DFT results

AuScO2 (space group R-3m, No. 166), temperature: 300 by DFT (r2SCAN) => c-axis κ_lat at 300 K from first-principles Boltzmann transport (r²SCAN) 21.97 W/m-K
ScGeSe3 (space group R-3, No. 148) by DFT (r2SCAN) => rigidity modulus 15 GPa, Young's modulus E 37 GPa
Rb8In27Sb19 (space group P-4) by r2SCAN+rVV10 => largest principal value of the r2SCAN BTE lattice thermal conductivity tensor at 300 K 0.70 W/m-K
GdCo3Ni2 (space group P6/mmm, No. 191) by DFT (r2SCAN) => mass density 9.08 g cm⁻³, formation energy with respect to competing phases 44 meV per atom, atomisation energy per atom 4.72 eV atom⁻¹, electronic density of states at the Fermi level N(EF) 0.96 per eV per atom
Sn2AsTe (space group R-3m), (10-14) surface by r2SCAN+rVV10 => work function Φ 4.56 eV
Fe3Cu (space group Fm-3m, No. 225), (111) slab by DFT (r2SCAN) => work function Φ 4.26 eV
Pb3O2Br2 (space group Pnma, No. 62) by r2SCAN+rVV10 => mass density 7.68 g cm⁻³, formation energy with respect to competing phases -21 meV per atom, atomisation energy per atom 3.83 eV atom⁻¹
RbTe2O6 (space group C2/m, No. 12), temperature: 300 by Boltzmann equation in PBEsol => mean frequency-normalised phonon broadening at 300 K from Boltzmann transport with the PBEsol functional 3.98 %, relative contribution of phonon coherences to the lattice thermal conductivity at 300 K (BTE, PBEsol) 58.73 %
ordered CuInTe0.5S1.5 (space group C2, No. 5) by hybrid DFT (HSE06) => E_form -0.56 eV atom⁻¹
Hf3Ti4GeO16 (space group P2/c) by DFT (r2SCAN) => net magnetic moment μ 0.00 μB per atom
Ag2ZnSiTe4 (space group I-4, No. 82) by MPB, on r2SCAN with the gap of HSE06 => smallest distance between the centers of two waveguides for 1550 nm light 1224 nm
RbSr10SnSb9 (space group Cc) by r2SCAN+rVV10 => cell volume per atom 34.5 Å^3/atom
Ca2ScN2 (space group P-3m1), spin-orbit: if heavy by DFT (r2SCAN) => r2SCAN square-wire resistivity ρ (w = 8 nm, T = 300 K, any SOC correction included) 24.0 uOhm cm
ordered GeTe0.8Se0.2 (space group R3m, No. 160), temperature: 600, bands: hse06, carriers: electrons, doping: 19 by perturbation theory (r2SCAN) => high-frequency dielectric constant used as input to AMSET 35.1
MgCdZnAs2 (space group P2_1/m, No. 11) by Boltzmann equation in r2SCAN+rVV10 => wave-like tunneling fraction of the lattice thermal conductivity at 300 K from r2SCAN with van der Waals corrections 27 %, lattice thermal conductivity anisotropy ratio κ_max/κ_min at 300 K (BTE, r2SCAN) 1.62, worst-direction phonon thermal conductivity kph at 300 K (Boltzmann transport, r2SCAN) 0.94 W/m-K, mean phonon Γ/ω (r2SCAN+vdW, 300 K) 7.7 %, κl,avg (300 K, phonon BTE, r2SCAN) 1.17 W/m-K
AuBSe2 (space group Pna2_1, No. 33) by hybrid DFT (HSE06) => cell volume per atom 19.7 Å^3/atom
Li2Au2SnSb (space group P-4m2, No. 115), wavelength: 633, thickness: 10 by DFT (PBEsol) => minimum principal-axis plasma energy ħω_p,min 4.86 eV, principal plasma energy ratio ħω_p,mid/ħω_p,max 1, spectral reflectance at 633 nm 81 %, plasmonic quality factor −ε1/ε2 at 633 nm 2.44, CIELAB L* 87, CIELAB a* -6
Na2AgSb (space group Cmcm), temperature: 600, bands: hse06, carriers: electrons, doping: 19 by phonons at Γ and the response to a field (r2SCAN+rVV10) => ε_static as supplied to AMSET 15.8, effective polar-mode energy Epo 19 meV
pyrite-type GeO2, (111) slab by DFT (r2SCAN) => surface energy per unit area 1.02 J m⁻²
Si2BP (space group I-42d, No. 122) by a model fitted to full electron-phonon transport (PBEsol, on bands fitted to HSE06's) => n-type PF_max (averaged over directions, model fitted to full electron-phonon matrix elements) 51 μW/(cm K²)
Sr3Sc2Ir2O12 (space group P4_2/n, No. 86) by DFT (r2SCAN) => E_form -2.41 eV atom⁻¹
GaRhO3 (space group P63/mmc) by DFT (r2SCAN) => mass density 7.05 g cm⁻³, formation energy with respect to competing phases -12 meV per atom, atomisation energy per atom 4.86 eV atom⁻¹
Li2Cd3GeTe3Se2S (space group P1, No. 1) by r2SCAN+rVV10 => E_form -0.70 eV atom⁻¹
NiGaAlO4 (space group Imma, No. 74) by r2SCAN+U+rVV10 => bulk modulus 223 GPa
ZrMoN2 (space group Pnma, No. 62), (103) slab by DFT (r2SCAN) => work function Φ 3.80 eV
Sc2OSe2 (space group C2/m, No. 12), temperature: 300 by r2SCAN+rVV10 => largest principal value of the r2SCAN BTE lattice thermal conductivity tensor at 300 K 3.69 W/m-K, κL (avg., isotopically pure, 300 K, r2SCAN-BTE) 3.38 W/m-K, four-phonon scattering fraction for heat-carrying modes at 300 K from the Boltzmann transport equation with r2SCAN 3.2 %, Λ50 at 300 K (phonon BTE, r2SCAN) 44.3 nm, a-axis lattice thermal conductivity at 300 K (r2SCAN, phonon BTE) 3.13 W/m-K, κL along b at 300 K (r2SCAN, phonon BTE) 3.69 W/m-K
CdZnTe2 (space group P-4m2) by r2SCAN+rVV10 => E_form -0.51 eV atom⁻¹
Zr4CN3 (space group P-3m1, No. 164), (01-11) slab by DFT (r2SCAN) => surface energy per unit area 2.21 J m⁻²
ScHfB4 (space group P6/mmm, No. 191) by DFT (r2SCAN) => E_form -1.00 eV atom⁻¹
PtHfO4 (space group P2/m, No. 10) by DFT (r2SCAN) => mass density 8.89 g cm⁻³, formation energy with respect to competing phases 113 meV per atom, atomisation energy per atom 6.00 eV atom⁻¹
Ti4N4F (space group I4/mmm, No. 139) by DFT (r2SCAN) => bulk modulus 251 GPa
ordered Hg0.5Zn0.5SnP2 (space group I-42m, No. 121) by hybrid DFT (HSE06) => calculated electronic band gap 0.82 eV